Computed values

Calculations on triclinic F7 O5 V4 (No. 1) with r²SCAN+U shifted to the HSE06 gap yield an onset of direct absorption at 1 per μm of 2.81 eV, a theoretical onset above band gap of 0.04 eV, an onset of direct absorption at 10 per μm of 3.14 eV, a direct absorption at 589 nm of 0.00 per μm and an efficiency of an ideal solar cell 0.5 μm thick by direct absorption of 6.7 %.

Calculations on tetragonal As1 Ba1 Cd1 F1 (No. 129) with r2SCAN yield a shear modulus of 27.5 GPa, a Young's modulus of 69.6 GPa, a Poisson ratio of 0.27, a density of 6.08 g/cm³, a hydrostatic bulk modulus of 48.5 GPa and a universal anisotropy index of 0.49.

Calculations on cubic ordered Ga<sub>0.25</sub>Al<sub>0.75</sub>Sb (No. 215) with r²SCAN+rVV10 yield a bulk modulus of 57 GPa.

Calculations on ScZrNi4In2 (P-6m2) with r2SCAN yield a quadrupole coupling size (Zr) of 16.0 MHz, a highest NQR line (Zr) of 4.79 MHz, a field gradient Vzz (In) of 19.6 ×10²¹ V/m², a field gradient's asymmetry (In) of 0.00, a quadrupole coupling size (In) of 366 MHz and a highest NQR line (In) of 61.0 MHz.

With r2SCAN, we obtain for ScZrCoGe2 (C2/m) a states at the Fermi level per eV per atom of its element (Sc 3d) of 0.35, a states at the Fermi level per eV per atom of its element (Zr 4d) of 0.62, a states at the Fermi level per eV per atom of its element (Co 3d) of 0.64, a states at the Fermi level per eV per atom of its element (Ge 4s) of 0.009 and a states at the Fermi level per eV per atom of its element (Ge 4p) of 0.13.

With r2SCAN, we obtain for orthorhombic In1 La2 N1 (No. 63) an elastic constant (C44) of 40.9 GPa, an elastic constant (C55) of 43.6 GPa and an elastic constant (C66) of 12.6 GPa.

With r2SCAN, we obtain for tetragonal Na2 O6 Si1 U1 (No. 142) a distance to the next valence band of 0.00 eV.

With r2SCAN, we obtain for La3Cu2Ga9 (Immm) a colour CIELAB (L*) of 82, a colour CIELAB (a*) of 1, a colour CIELAB (b*) of 1 and a colour CIELAB (C*) of 1.

With r2SCAN, we obtain for orthorhombic Ba1 Ga2 Mg3 (No. 71) a resistivity times mean free path along worst axis of 34.3 ×10⁻¹⁶ Ω m².

With r2SCAN, we obtain for tetragonal Ir2 Si2 Sr1 (No. 129) a field gradient Vzz (Sr) of 1.98 ×10²¹ V/m², a field gradient's asymmetry (Sr) of 0.00, a quadrupole coupling size (Sr) of 14.6 MHz and a highest NQR line (Sr) of 2.43 MHz.

Calculations on tetragonal Cl2 Cs2 F2 Mn1 (No. 139) with r²SCAN+U+rVV10 yield an energy above hull of 65 meV/atom and a density of 4.13 g/cm³.

Calculations on monoclinic Pt5 Si1 (No. 12) with r2SCAN yield a unscreened plasma energy of free electrons of 4.18 eV, a least unscreened plasma energy over polarisations of 3.95 eV, a lowest plasmon of 19.95 eV, a plasmonic quality −ε1/ε2 at 633 nm of 0.43, a sunlight absorbed by an opaque piece of 34 % and a daylight through a 10 nm film of 21 %.

With r2SCAN, we obtain for monoclinic Mg1 O5 Ti2 (No. 15) a formation energy of -3.3 eV per atom. Measurements on Mg1 O5 Ti2 (Cmcm) find a formation enthalpy of -2508.1 kJ/mol (298 K).

With r2SCAN, we obtain for Ce5Y3N8 (R-3m) a mean Bader charge (Ce) of 1.78 e, a mean Bader charge (Y) of 1.92 e and a mean Bader charge (N) of -1.83 e.

Calculations on Nb3CrB7 (Cmcm) with r2SCAN yield a plasma frequency of 3.56 eV, a rms Fermi velocity of 4.03 ×10⁵ m/s, a resistivity times mean free path of 17.1 ×10⁻¹⁶ Ω m², a lowest plasma frequency of 3.39 eV, a highest plasma frequency of 3.75 eV and a resistivity times mean free path along best axis of 15.3 ×10⁻¹⁶ Ω m².

Calculations on monoclinic C<sub>8</sub>H<sub>20</sub>AuClN<sub>4</sub>O<sub>2</sub> (No. 15) with r2SCAN yield a r2SCAN gap without the coupling of 3.91 eV.